Compound; Symmetry; Functional; Mass density [g/cc]; Energy above the convex hull of competing phases [meV per atom]; Cohesive energy E_c [eV atom⁻¹]
SrC4O4; No. 140; r2SCAN; 2.97; 332; 6.11
Ba2Mn2P2O; No. 194; r2SCAN+rVV10; 4.87; 119; 4.49